First-principles data

LaCl3(10-10), reaction LaI3* → La vacancy + LaI3(g) at a top La atom (originally bonded to 8 Cl), 1.96 nm² cell
functional: rev-vdW-DF2//r²SCAN+rVV10
remark: not checked against measurements; a state may be metastable
energy to desorb the etch product: 4.54 eV

4H-carborundum, Mg incorporated on the Si sublattice adjacent to a F interstitial defect (Mg_{Si}–F_{i}), 4H polytype, charge +1, spin 1, on the quasi-cubic site of Si, about Cs symmetry, nucleus: C with 4 Si at 1.88 to 1.90 Å, 2.82 Å from the atom with the most spin, mean of 2 alike
functional: HSE06
¹³C isotropic hyperfine parameter a_iso: 6.67 MHz
dipolar ¹³C hyperfine coupling constant T (A∥ = a_iso + 2T): 3.42 MHz
atomic spin population (Voronoi partitioning): 0.059 electrons
s-projected spin magnetization within the atom's PAW sphere: 0.003 electrons
atomic p spin population ρp (PAW sphere): 0.035 electrons

Al(N(CH3)3) adsorbed on Al/Cu-terminated η2-CuAl(001) (axes b < c < a)
functional: r²SCAN+rVV10//rev-vdW-DF2
remark: the same calculation in rev-vdW-DF2 missed its lab check
formation energy (reference phases: Al(s), CH4(g), NH3(g), H2(g)): 2.08 eV

Si diffusion along the Σ7 (21-30)[0001] symmetric tilt grain boundary in hcp Ru
functional: r2SCAN
remark: this method missed its lab check
segregation energy from the Ru lattice interior, most stable bulk site as reference (negative = stable segregation): -1.37 eV

clean CoSi2(111) surface with Si–Co–Si trilayer termination, I atom (bonded to Hf; one of 2 alike) of intact adsorbed HfI4, adsorbed at a surface density of 0.91 × 10¹⁴ per cm²
functional: r²SCAN ΔSCF on r²SCAN+rVV10 geometries
remark: its lab check passed, but had no case like this; at best metastable, as a reacted form is lower
EB(I 3d5/2) (EF = 0, calibrated to one experimental line): 619.28 eV

Ti2N (dititanium nitride) (P4_2/mnm), Ir diffusion by exchange with a vacancy, Ti sublattice, paired with V_Ti, rich limits at the elemental references or the onset of spontaneous vacancy formation, other compounds not considered
functional: r2SCAN
remark: this method missed its lab check; diffusion in real samples may be far faster
Ea for diffusion, equilibrium cv, Ti-rich: 5.60 eV
Ea for diffusion, equilibrium cv, N-rich: 3.40 eV

amorphous In-Zn oxide (In:Zn = 1:5), O atom (bonded to 4 Zn; 2.93 Å from the defect) at an O vacancy holding one H (charge +1; as H on metal; the missing O was bonded to 4 Zn; nearest metals Zn at 1.9 Å, Zn at 2.0 Å, Zn at 2.1 Å, Zn at 2.1 Å and Zn at 3.5 Å)
functional: HSE06 on r²SCAN geometries
remark: such values missed their lab check; a learned potential made the glass
¹⁷O NMR quadrupolar coupling parameter C_Q: 1.25 MHz

N interstitial defect near the interface between SiO2 and the underlying Si3N4, 1.2 Å from interface 1 in a-SiO2, bonded to 1 N for q = +3 and to 3 Si for q = -3
functional: TASK
remark: one site in one model; one charge is only metastable; its rebonding leaves an atom further out short of a bond; the defect moves or rebonds away from this site; not converged with the cell's size; its depth differs with its charge; the same calculation in HSE06 missed its lab check
+2/+1 CTL referenced to the VBM of amorphous Si3N4: -0.21 eV

bare Rh(111), surface Rh atom (bonded to 9 Rh, and to C and Ru of the adsorbate; 0.2 Å above the adsorbate-free surface's top heavy atom) beside intact adsorbed Ru(EtCp)2, coverage 1.01 per nm²
functional: r²SCAN+rVV10
remark: partly dissociated, with a bond stretched by over 18%
smallest bond length d(Rh–Rh): 2.66 Å
maximum bond distance r_max(Rh–Rh): 2.80 Å
Rh–C bond length to the adsorbate: 2.07 Å
Rh–Ru bond length to the adsorbate: 2.68 Å

reactant complex of the gas-phase oxidative addition Ru(cod)(CO)2 + SiH2Cl2 → Ru(SiH2Cl)(cod)Cl(CO)2, singlet; cod: 1,5-cyclooctadiene
functional: PBE0-D3(BJ)//ωB97X-D3(BJ)
remark: not checked against measurements
H − H(separated reactants) at 298 K: -31.4 kJ/mol

amorphous In-Ga-Zn oxide (In:Ga:Zn = 1:3:6), Zn atom (bonded to 4 O; 2.54 Å from the defect) at interstitial H (charge -1; as H on metal; nearest metals In at 1.8 Å, Zn at 1.9 Å, Zn at 2.5 Å, Zn at 3.0 Å and Zn at 3.0 Å)
functional: r2SCAN
remark: such values missed their lab check; a learned potential made the glass; usually not the lowest form at this charge
⁶⁷Zn NQCC (C_Q): -19.2 MHz
ηQ: 0.58

otherwise H-covered Ge(001) with a (2×1) reconstruction, reaction SiH2Br2(g) → SiH2Br* + Br* (dissociative adsorption) at the two atoms of one dimer (bare Ge and bare Ge), in-plane supercell area 2.56 nm²
functional: transition-state theory on RPBE//r²SCAN+rVV10
remark: r2SCAN+rVV10 missed its lab check on barriers; a barrierless path may exist
log10 of the rate in s⁻¹ per unoccupied site for gas-phase reactant at 1 Torr crossing the barrier at 300 °C: -3.2
log10 of the rate in s⁻¹ per unoccupied site for gas-phase reactant at 1 Torr crossing the barrier at 400 °C: -2.6
log10 of the rate in s⁻¹ per unoccupied site for gas-phase reactant at 1 Torr crossing the barrier at 500 °C: -2.2